Computed values

With HSE12s, we obtain for monoclinic SiMnSe4 (#12) (biaxially strained by +0.5% in the (100) plane) a magnetic moment of 0.5 μB per atom.

With HISS, we obtain for monoclinic SrSn2NiF8 (#10) an average electron effective mass of 0.68 m0.